Simulation summary

Cd2SSe (P3m1), +0.75% biaxial strain in the (0001) plane by PBE+D4 -> volume 27 Å³/atom
AlBP2 (P1), Cm order by GGA-PBE (remark: doubtful: it includes the strain energy of another functional's geometry) -> energy relative to the P3m1 order -44.62 meV/atom
NiAs-type MnSe, under biaxial strain of +2% in the (0001) plane, other dimensions fixed by GGA-PBE -> mean distance to the nearest neighbour 2.708 Å, shortest distance from Mn to its first shell of neighbours 2.708 Å, longest distance from Mn to its first shell of neighbours 2.708 Å
cubic Pb4Se3S (Pm-3m) by optB88-vdW -> shear modulus (Hill average) 28.26 GPa, Young's modulus (Hill average) 71.45 GPa, elastic constant C11 125.1 GPa, elastic constant C12 13.21 GPa, elastic constant C44 17.21 GPa